Computed values

HISS run on nitrogen on the oxygen site near the interface of a-SiO2 on a-InGaZnO4, 2.5 Å into the amorphous InGaZnO4 from interface 1, at a site bonded to 1 Ga + 1 In + 1 Zn (remark: one site in one model; includes a wider rearrangement of the stack; not converged with the cell's size; the same calculation in HSE06 missed its lab check) finished: spacing of the (q/q−1) and (q+1/q) charge transition levels, U_eff = ε(q/q−1) − ε(q+1/q), at q = +1 = -1.20 eV, spacing of the (q/q−1) and (q+1/q) charge transition levels, U_eff = ε(q/q−1) − ε(q+1/q), at q = 0 = 0.46 eV
PBEsol on r²SCAN geometries run on Ga on Ta's site in amorphous Ta50Si20N30, mean over sites (remark: not checked against measurements; a learned potential made the glass; some hops end in hardly any well; only 2 sites gave a value; sites were chosen for an easy hop of the host's atom) finished: migration barrier into a neighboring Ta vacancy = 0.80 eV, Ea(vacancy hop) − Ea(Ta self-hop), from barrier difference minus vacancy binding = -1.28 eV
DFT (r2SCAN) run on zircon-type ZrSiO4, K on the Si site finished: K local moment for q = +2 (PAW sphere) = 0.00 μB, K local moment for q = 0 (PAW sphere) = 0.00 μB
r²SCAN+rVV10 run on α-cristobalite SiO2(101) surface with 4.9 NH2 groups per nm², etch step (*O)3Si(NH2) + HF(g) → (*O)2SiF(NH2) + *OH (HF breaking the Si-O back bond), 1.63 nm² cell (remark: the surface is metastable, as it has a lower form) finished: new Si-F bond length in the product = 1.61 Å, new O-H bond length in the product = 0.96 Å
r²SCAN on r²SCAN+rVV10 geometries run on (0001)-oriented AlN with three-quarters of a monolayer of fluorine atoms, referenced to the topmost aluminum layer, Cl atom (bonded to H, and to Al of the surface; donating an H bond to F) of intact adsorbed HCl, coverage 1.00 per nm² (remark: the slab has an unscreened polarization field; at best metastable, as a reacted form is lower; a bond of the surface opens) finished: atoms-in-molecules (AIM) charge on Cl in the ground state = -0.55 e, final-state Bader charge of Cl, including the core-hole charge = 0.12 e, Bader electron gain ΔN of the adsorbate in response to core ionization (overestimates the transferred charge) = 0.22
r²SCAN+rVV10 run on unsupported 8-cation-layer (101) slab cleaved from ferroelectric o-Hf0.5Zr0.5O2 (Pca21), polar axis c, Hf and Zr in alternate planes, with 1 × (3 O replaced by 2 N) on each face per 37 Å² cell, faces named by its polarization as cut (remark: not checked against measurements; the film left that phase as it relaxed, and what it became depends on the search) finished: average net cation charge from Bader analysis in cation layer 7, counted from the face with positive bound charge = 2.58 e, average net cation charge from Bader analysis in cation layer 8, counted from the face with positive bound charge = 2.46 e
B3LYP-D4/C-PCM run on second intermediate in the aqueous cleavage of the Si-N bond of Si(OH)F2-NHSiH3 (a cluster model of silicon nitride) by HF2⁻ with NH4⁺, 3 further explicit waters, etchant at 1 mol/L, its parts already together, associative path; at this point: adduct finished: d(Si–N) for the bond to the leaving group = 1.955 Å
dielectric-dependent range-separated hybrid r²SCAN run on extra Cl atom on the surface of free-standing puckered monolayer GeSe (remark: such values missed their lab check) finished: trap level Et − Ev (+1/−1) = 0.97 eV, trap depth Ec − Et (+1/−1) = 1.68 eV, (+1/-1) charge transition level relative to the vacuum level = -4.54 eV
PBEsol on HSE06 geometries run on baddeleyite-type HfO2, Si on the Hf site paired with Nb on the Hf site, charge -2, spin 1/2, about C1 symmetry, nucleus: Nb with 7 O at 2.09 to 2.30 Å, part of the defect and with the most spin (remark: transition-metal guests' couplings missed their lab check; may be spin-contaminated; much of the isotropic part may be the PAW potential's error; the PAW potential put a test molecule's isotropic part far off; the orbital term is left out, and may be large) finished: isotropic part of the ⁹³Nb hyperfine tensor = -274 MHz
transition-state theory on ωB97M-V//r²SCAN+rVV10 run on β-Si3N4(0001) terminated with 6.0 NH2 and 6.0 NH groups per nm², reaction Cr(CO)6 → Cr(CO)5* + CO (neutral ligand's displacement), 1.50 nm² cell (remark: not checked against measurements) finished: base-10 logarithm of the per-site rate (s⁻¹, per free site) of barrier crossing from the gas at 1 Torr and 100 °C = -13.2, base-10 logarithm of the per-site rate (s⁻¹, per free site) of barrier crossing from the gas at 1 Torr and 200 °C = -10.1, base-10 logarithm of the per-site rate (s⁻¹, per free site) of barrier crossing from the gas at 1 Torr and 300 °C = -8.0, base-10 logarithm of the per-site rate (s⁻¹, per free site) of barrier crossing from the gas at 1 Torr and 400 °C = -6.5, log k (base 10, s⁻¹) referenced to the adsorbed state, T = 100 °C = -7.1, log k (base 10, s⁻¹) referenced to the adsorbed state, T = 200 °C = -2.9
DFT (r2SCAN) run on Ca-doped wurtzite GaN with 18.8% cation substitution and compensating N vacancies on 6.25% of N sites, stress-free, one quasi-random Ga39Ca9N45 cell, single domain (remark: not checked against measurements) finished: piezoelectric coefficient e33 = 1.06 C/m², piezoelectric coefficient e31 = -0.43 C/m², piezoelectric coefficient e15 = -0.32 C/m², clamped-film piezoelectric coefficient e31,f = -0.79 C/m²
DFT (r2SCAN) run on cubic Y2O3, Cu on the Y site, on the Y site with 6 O neighbours at a mean 2.28 Å, net spin 2 μB at charge 0 and 1 μB at charge -1, in a metastable form at charge -1 (remark: the host also self-traps holes; from an extrapolated curve; such barriers missed their lab check, and real ones can be far lower) finished: height of the crossing point above the initial-state minimum in the configuration coordinate diagram, hole capture at q = -1 = 0.06 eV
HSE06 band edges on the r²SCAN+rVV10 line-up run on TiN/o-Hf0.5Zr0.5O2/TiN stack in short circuit ((001)-oriented Pca2_1 film, N-terminated (111) electrodes), 8 cation planes thick, ordered alloy, rock-salt TiN strained to fit the film, abrupt single-domain model, polarization counted from cubic fluorite, with 1/2 H added for each outermost cation at its top interface, polarized toward the top interface (remark: this method missed its lab check; an electrode reconstructed) finished: electron barrier height for polarization directed away from the interface = 3.09 eV, conduction-band offset from the electrode Fermi level (P toward the interface) = 4.35 eV, hole Schottky barrier height with polarization pointing away from the interface = 2.71 eV, p-type SBH (polarization into the interface) = 1.45 eV
HSE06 on r²SCAN geometries run on amorphous InGaZnO_x (In/Ga/Zn molar ratio 2/3/1), O atom (of a hydroxyl; neighbours Ga at 1.93 Å (which has 5 O), In at 2.14 Å (6 O); H at 0.977 Å; 0.98 Å from the defect) at interstitial H (charge -1; as a hydroxyl; nearest metals In at 2.6 Å, Ga at 2.6 Å, In at 2.7 Å, Ga at 2.8 Å and In at 2.8 Å) (remark: such values missed their lab check; a learned potential made the glass; metals trap two of the electrons, and in HSE06 such forms are almost never as stable as charge +1; includes a lasting rearrangement of the glass) finished: ¹⁷O quadrupolar coupling constant C_Q = -6.03 MHz, electric field gradient asymmetry parameter = 0.78
r²SCAN + Landauer transport run on Zn at the Σ5 (001) twist grain boundary in fcc Ir, substituting for Ir, 1.35 solute atoms per nm² (remark: this method missed its lab check on pure metals' clean boundaries; may not be converged) finished: impurity-induced excess boundary resistance (resistance × area) = 0.089 fΩ m², specific resistance (resistance × area) = 0.692 fΩ m², 1 − T̄ (T̄ = mean electron transmission probability) = 58.4 %, G/A (Landauer) = 0.8434 ×10¹⁵ S/m²
detailed balance with unit sticking on RPBE//rev-vdW-DF2 run on AlH2(iPr-amd) adsorbed on Al/Co-terminated CoAl(110), iPr-amd: N,N'-diisopropylacetamidinate (remark: the same calculation in rev-vdW-DF2 missed its lab check on binding energies) finished: base-10 logarithm of the desorption rate constant in s⁻¹ at 400 °C = -0.5